Computed values

H diffusion along the coherent interface of Ir(111) with Ru(0001), 1:1 interface supercell, azimuthal rotation 0°, misfit strain of 0.5% and 0.5% taken up by Ru by r2SCAN meta-GGA (remark: this method missed its lab check; an idealized interface; the defect probably lies lower away from the interface) => energy of the interstitial H above the most stable state of H there 0.00 eV